Simulation summary

- SiH2I/NbSi2(10-12) (Si termination, CH3O precoverage 7.8 nm⁻²), slab cell with a surface area of 1.53 nm²: RPBE//rev-vdW-DF2 (remark: the same calculation in rev-vdW-DF2 missed its lab check on clean surfaces; the surface itself rearranges; the layer rearranges into a higher form than its reference, and a lower one may exist; an adsorbed state may be short-lived) formation energy (against SiH4(g), HI(g) and H2(g)) 1.04 eV
- aqueous reaction CH3C(O)OOH + Si(OH)3(Si(OH)3) → CH3COOH + Si(OH)3(OSi(OH)3), 1 molar in pure water, molecules treated as undissociated, explicit solvent omitted: r²SCAN-D4/SMD//B3LYP-D4 (remark: checked against only a few measurements) Gibbs energy of reaction at 25 °C -575.7 kJ/mol
- titanium(IV) carbide (TiC) [Fm-3m], He hopping between interstitial positions, lowest-energy state has He occupying a C site with that C displaced, He partial pressure 1 bar, assuming dilute solution and no compound: r²SCAN + harmonic transition-state theory (remark: not checked against measurements; reaching this path from the most stable site may cost more) log10 of the permeability in atoms/(m s) (100 °C) -65.9, log10 of the permeability in atoms/(m s) (400 °C) -29.3, log10 of the permeability in atoms/(m s) (800 °C) -12.4
- reaction Al(hfac)(CH3)2* → Al(CH3)2* + hfac* on Al/Cu-terminated θ-CuAl2(101), hfac: hexafluoroacetylacetonate: harmonic transition-state theory on r²SCAN+rVV10//rev-vdW-DF2 (remark: the same calculation in rev-vdW-DF2 missed its lab check on barriers; no saddle, and the path may rise further) log10 of the forward rate constant in s⁻¹ (200 °C) 5.8, log10 of the forward rate constant in s⁻¹ (300 °C) 7.4, log10 of the forward rate constant in s⁻¹ (400 °C) 8.5, log10 of the reaction probability per collision from the gas (300 °C) 0.0
- gas-phase dissociation Zr(OMe)4(NCMe)⁺ → Zr(OMe)3(NCMe)⁺ + OCH3, NCMe: acetonitrile: ωB97M-V//ωB97X-D3(BJ) (remark: not checked against measurements) dissociation energy at 0 K 0.90 eV
- the reaction Rh(CH2CHCH2)(CO)2* → Rh(CH2CHCH)(CO)2* + H* on Rh(211) precovered with 7.5 O per nm², 1.07 nm² cell: RPBE//rev-vdW-DF2 (remark: the layer rearranges into a higher form than its reference, and a lower one may exist) activation barrier from the adsorbed reactant 0.65 eV, energy of the transition state relative to the gas-phase reactant 0.45 eV
- amorphous SiO2 with 4.1 OH per nm², band of the bend of OH bonded to Si (the 3rd highest in wavenumber of 3 such; one mode per cell) at the reacting site before the step O-H* + O-Si(nPr)Cl2* → (O)2Si(nPr)Cl* + HCl (earlier: Si(nPr)Cl3 binds at O-H and loses Cl as HCl), 1.5 nm² cell: r²SCAN+rVV10 (remark: not checked against measurements; one small patch, and a learned potential made the glass) infrared intensity (per cell, field normal to the surface) 18 km/mol
- interstitial H in amorphous In-W oxide (In:W = 14:1), charge +1, as a hydroxyl whose O is bonded to In at 2.19 Å, In at 2.23 Å, In at 2.26 Å, with the next O 1.8 Å from H: r²SCAN (remark: a learned potential made the glass; this method's wavenumbers just missed their lab check) harmonic O-H stretch wavenumber 3295 cm-1, O-H bond length 0.988 Å, Bader charge of H 0.61 e
- Ti3SiC2 [P63/mmc], O trapped at a vacancy of Si, O next to 3 Ti, including the vacancy's formation, O taken from O2 gas, removed Si referred to the pure element: r²SCAN+rVV10 on rescaled r²SCAN geometries (remark: not checked against measurements) solution energy (without zero-point energy) -2.00 eV, solution energy (with zero-point energy from r2SCAN) -1.97 eV
- moly disilicide (MoSi2) [I4/mmm], brittle cleavage along a (001) sheet of Ru solutes occupying Mo lattice sites, C11b-type structure, Ru coverage 2.44 nm⁻² (1 per 4 in-plane primitive cells), neutral supercell, cut across a 1.33 Å interplanar gap, both faces Si-terminated: PBEsol on rescaled r²SCAN geometries (remark: not checked against measurements) change in the rigid work of separation per Ru atom (from the pure crystal's) -0.76 eV, peak traction (in rigid separation, estimated at r2SCAN's peak opening) 34.8 GPa, relative change in the peak traction (from the pure crystal's, estimated at r2SCAN's peak opening) -3.0 %
- amorphous In-Ga-Zn-O (In:Ga:Zn = 1:4:1), Ga atom (bonded to 4 O at 1.82 to 1.85 Å), no defects, quench #8: LAK on r²SCAN geometries (remark: such values missed their lab check; a learned potential made the glass) quadrupole coupling C_Q of ⁷¹Ga 11.3 MHz
- bare W(110) plus 14.2 F/nm², one impact of a neutral 25 eV Ar atom, incidence 0° from the normal, target 0.1 Å from the outermost atom, F, straight path 0.08 Å from F elevated 1.6 Å above the top and 1.37 Å from W at the top, T_slab = 0 K, depth counted down from the host's highest atom, negative above: r²SCAN molecular dynamics (remark: one trajectory, not a mean) kinetic energy of the projectile (at 1.2 fs) 25.01 eV, kinetic energy of the projectile (at 7.1 fs) 24.86 eV, kinetic energy of the projectile (at 13 fs) 22.92 eV, kinetic energy of the projectile (at 20.5 fs) 10.17 eV, kinetic energy of the projectile (at 21.8 fs) 7.47 eV, kinetic energy of the projectile (at 48.7 fs) 0.57 eV
- non-polar orthorhombic (Pbcn) HfO2 with Nd on 6.25% of the cation sites and compensating vacancies on 1.56% of the O sites, clamped to the polar phase's (111) plane at +2% biaxial strain, in its own lowest orientation, one quasi-random Hf30Nd2O63 cell: GGA-PBEsol (remark: not checked against measurements) energy relative to the polar Pca21 film 47.5 meV per formula unit
- pristine RuAl(110), ordered monolayer of the thiol C8H18S (R-SH → RS* + ½ H2, R = octyl): optB88-vdW on rev-vdW-DF2 geometries (remark: this kind of calculation missed its lab check; r2SCAN+rVV10's magnetism here may be an artefact) packing density with the lowest energy per molecule (out of 3.19, 3.99 and 5.32) 3.99 molecules/nm²
- S vacancy near the interface of a-HfO2 on ML MoS2, 1.5 Å into the monolayer MoS2 from interface 2, total charge 0, reaction: the S vacancy + H2 → 2 H on its cations: HSE06+D3(BJ) (remark: one path at one site in one model; not checked against measurements) energy of the initial state relative to the neutral site alone and H2 in the gas -0.08 eV, energy of the final state relative to the neutral site alone and H2 in the gas -0.57 eV
- amorphous In-Zn mixed oxide with a molar In-to-Zn ratio of 1:2, 11 O atoms (those within 4 Å of the defect) at an O vacancy (charge 0; the missing O was bonded to 1 In and 3 Zn; nearest metals Zn at 1.7 Å, Zn at 1.8 Å, In at 2.2 Å, Zn at 2.7 Å and In at 3.0 Å): r²SCAN (remark: not checked against measurements; a learned potential made the glass; it may ionize in a larger cell; includes a lasting rearrangement of the glass) mean initial-state O 1s binding-energy shift (relative to the same atoms without the defect) -0.08 eV
- short-circuited TiN(111)/ZrO2(001)/TiN(111) capacitor with a polar Pca2_1 film and Ti-terminated electrodes, 8 cation planes thick, rock-salt TiN strained to fit the film, abrupt single-domain model, polarization counted from cubic fluorite, with 1/2 O removed and 1/2 N added for each outermost cation at its top interface, polarized away from the top interface, planes counted from the interface that the polarization points away from: r²SCAN+rVV10 (remark: not checked against measurements) density of states at the Fermi level in cation plane 1 0.11 per eV per cation, density of states at the Fermi level in cation plane 2 0.0085 per eV per cation, density of states at the Fermi level in cation plane 3 0.0011 per eV per cation, density of states at the Fermi level in cation plane 4 0.00076 per eV per cation, density of states at the Fermi level in cation plane 5 0.0032 per eV per cation, density of states at the Fermi level in cation plane 6 0.037 per eV per cation
- F⁻-containing aqueous H2O2 oxidation of the Si-C bond of Si(OH)2F-CH3 (cluster model of a low-k dielectric organosilicate), nonconcerted oxidation, 3 additional explicit H₂O, 1 M preformed etchant complex: ωB97M-V/SMD//B3LYP-D4 (remark: this method missed its lab check; the change with temperature is unreliable; probably too high, as this functional overestimates saddles with a long O-O bond) Gibbs energy barrier at 80 °C (largest rise from the reactants or any minimum reached first) 153.2 kJ/mol, log10 of the Eyring rate per bond in s⁻¹ (80 °C, 1 mol/L of preassociated etchant) -9.8
- O-segregated Mo(110)/wz-AlN(000-1) coincidence interface, N-terminated, Γ = 1/0.84 atoms/nm², 6:5 interface supercell, twisted by 19.5°, AlN lattice strained 1.4% and -0.6%: r²SCAN (remark: not checked against measurements; an idealized interface, with no sites tried inside the AlN; a lower, rearranged form isn't counted) segregation energy from an interstitial site in bulk Mo (negative if bound) (most stable site) -2.49 eV
- the reaction N2H4* → NH2NH* + H* on Mo(110) precovered with 12.5 CO per nm², 1.12 nm² cell: RPBE//rev-vdW-DF2 (remark: any barrier to entering the layer is left out) energy of the transition state relative to the gas-phase reactant 1.54 eV
- beta-trisilicon tetranitride, substitutional O impurity at the N site neighboring a substitutional Al impurity at the Si site, N site with 3 Si ligands, mean bond length 1.73 Å, net spin moment 1 μB when the charge is -1 and 0 μB when it is -2: DD-r²SCAN (remark: one charge is never the lowest (negative U); the pair isn't bound at some charges) mass-weighted displacement ΔQ between the charge states (-1/-2) 2.09 amu^½ Å, largest displacement of an atom between the charge states (-1/-2) 0.36 Å
- SiH2(NEt2)2 adsorbed on chlorinated rutile TiO2(110), with 2.6 terminal Cl and 2.6 bridging Cl per nm², adsorbed as the whole molecule, 0.44 per square nanometre: HSE06-D3//r²SCAN+rVV10 (remark: not checked against measurements; the gap nearly closes, so it's sensitive to the cell and method; depends on the slab's thickness; at best metastable, as a reacted form is lower in r2SCAN+rVV10) adsorption energy (negative if bound) -1.40 eV
- bare Al(111), ordered monolayer of the alcohol C18H38O (R-OH → RO* + ½ H2, R = octadecyl), 3.63 molecules per nm², 1 per cell: optB88-vdW on rev-vdW-DF2 geometries (remark: not checked against measurements; noisy by about 0.05 eV) work function of the uncoated surface 4.23 eV
- bixbyite diindium trioxide, O self-interstitial neighboring a substitutional Ti impurity at the In site, charge +2, spin 1/2, on the In site with 6 O at a mean 2.19 Å, about C1 symmetry, nucleus: O with 1 Ti at 1.92 Å and 3 In at 2.23 to 2.36 Å, 2.46 Å from the atom with the most spin: r²SCAN on HSE06 geometries (remark: in a test radical the isotropic part was over 25% off the all-electron value) isotropic ¹⁷O hyperfine coupling a -3.44 MHz, axial ¹⁷O hyperfine coupling b (A∥ = a + 2b) -7.23 MHz
- amorphous In-Ga-Zn oxide (In:Ga:Zn = 3:2:1), Ga atom (bonded to 4 O; 3.46 Å from the defect) at interstitial H (charge -1; as H on metal; nearest metals In at 1.8 Å, Zn at 2.1 Å, Ga at 2.7 Å, Zn at 3.1 Å and Ga at 3.5 Å): HSE06 on r²SCAN geometries (remark: such values missed their lab check; a learned potential made the glass; usually not the lowest form at this charge) quadrupole coupling C_Q of ⁷¹Ga 11.5 MHz
- gas-phase dissociative ionization e⁻ + Ge(MeCp)2 → Ge(MeCp) + MeCp⁺ + 2 e⁻: r²SCAN-D4//ωB97X-D3(BJ) (remark: not checked against measurements; a ground state's spin is unsure) thermochemical threshold energy at 0 K 10.37 eV
- OH-terminated m-HfO2(-111) (terminal OH: 2.3 nm⁻², bridging OH: 2.3 nm⁻²), surface O atom (bonded to 3 Hf, and to Ta of the adsorbate; 1.3 Å below the adsorbate-free surface's top heavy atom) beside the adsorbed product of the step O-H* + Ta(NtBu)(NEt2)3 → O-Ta(NtBu)(NEt2)2* + HNEt2, at a coverage of 0.76/nm²: HSE06 ΔSCF on r²SCAN+rVV10 geometries (remark: its lab check passed, but had no case like this; the product may have lower forms) core-level O 1s binding energy (from the vacuum level of the adsorbate-free surface, calibrated to one measured line) 535.23 eV, core-level O 1s binding-energy shift (relative to the substrate's own line) 0.04 eV
- GaAl3P4 [P-43m], Ag interstitial, ordered alloy, elemental reference states for all atomic chemical potentials: rev-vdW-DF2 with HSE06 band edges (remark: a lower state may be missing; not checked against measurements) formation energy with Fermi level in mid gap 2.11 eV, most stable charge with Fermi level in mid gap 1 e
- amorphous In-Zn oxide (In:Zn = 1:1), O atom (bonded to 2 In and 2 Zn; 3.53 Å from the defect) at an O vacancy (charge +2; the missing O was bonded to 3 In and 1 Zn; nearest metals Zn at 1.8 Å, In at 2.5 Å, In at 2.7 Å, In at 2.7 Å and Zn at 3.0 Å): r²SCAN (remark: not checked against measurements; a learned potential made the glass; includes a lasting rearrangement of the glass; without the cell's charged background, about 0.2 eV higher per unit of positive charge; with the core hole its sign may differ) initial-state O 1s binding-energy shift (relative to its element's mean in the defect-free film) 0.17 eV, initial-state O 1s binding-energy shift (relative to the same atom without the defect) -0.17 eV
- the gas-phase ligand exchange VCl4 + Si2H6 → VHCl3 + SiH3SiH2Cl: PBE0-D3(BJ)//ωB97X-D3(BJ) (remark: not checked against measurements) reaction enthalpy at 298 K 49.6 kJ/mol
- beryllium telluride (BeTe) [F-43m], under [100] uniaxial tensile stress: GGA-PBEsol true tensile stress (at 1% tensile strain) 0.78 GPa, true tensile stress (at 2.5% tensile strain) 1.97 GPa, true tensile stress (at 5% tensile strain) 4.01 GPa, true tensile stress (at 7.5% tensile strain) 6.08 GPa, true tensile stress (at 10% tensile strain) 8.14 GPa, true tensile stress (at 12.5% tensile strain) 10.2 GPa
- Zr(N(CH3)2)4 + Si2H6 → Zr(N(CH3)2)3(SiH3) + SiH3N(CH3)2 (silylation, gas phase): ωB97M-V//ωB97X-D3(BJ) (remark: not checked against measurements) reaction enthalpy at 298 K 28.0 kJ/mol, Gibbs energy of reaction at 100 °C and 1 bar 23.9 kJ/mol, Gibbs energy of reaction at 200 °C and 1 bar 22.2 kJ/mol, Gibbs energy of reaction at 300 °C and 1 bar 20.5 kJ/mol, Gibbs energy of reaction at 400 °C and 1 bar 18.7 kJ/mol